Computed values

| Compound | Case | Theory | Remark | Result |
|---|---|---|---|---|
| Al-site Ir at the [1-10] symmetric tilt Σ3 (112) grain boundary in CsCl-type IrAl | substituting on the most compressed Al site, one antisite atom per 0.88 nm² | r²SCAN | not checked against measurements | bulk-to-segregation-site energy difference for the solute, substitutional in bulk IrAl as reference (negative = exothermic segregation) -0.35 eV |
| Si substituting for Al at the metastable form of the coincidence interface of IrAl(110) with O-terminated α-quartz SiO2(0001) | 1 solute per 1.27 nm², 10:6 surface unit cell match, twist angle 0°, SiO2 strain 1.4% and -0.6% | r²SCAN | not checked against measurements; an idealized interface, with no sites tried inside the SiO2; the partner has distorted; the clean interface may be only metastable; the host has moments that may be an artifact | solute segregation energy to the energetically preferred site from a substitutional site in bulk IrAl (negative if bound) -1.43 eV |